First-principles data

Compound & System & Theory & Result \\
\hline
diethylzinc (DEZ) adsorbed on a bare Rh(111) slab & coverage 1.01 per nm², reacted: split into ZnC2H5 (on Rh) and C2H5 (on Rh), 1 Zn-C bond opened & vdW-DF2 & shortest bond from adsorbate C to surface Rh 2.15 Å \\
CNH2 on Al/Rh-terminated RhAl(110) & - & rev-vdW-DF2 & shortest bond from adsorbate C to surface Rh 1.99 Å; C-N bond length within the adsorbate 1.32 Å; N-H bond length within the adsorbate 1.02 Å \\